1. orthorhombic Ta5Mo (#65): r²SCAN electrical resistivity at 300 K 18.8 μΩ-cm
2. triclinic MgGaAlSeSTe2 (#1), biaxially strained by +1.5% in the (010) plane: WC theoretical Eg 1.63 eV
3. B2 AuMg (Pm-3m), +2.25% biaxial strain in the (001) plane, other dimensions held: EAM (force field) lowest optical phonon frequency at Γ (imaginary shown as negative) 228.6 1/cm
4. monoclinic BiPS2I2 (#6): rVV10 E_form -0.43 eV atom⁻¹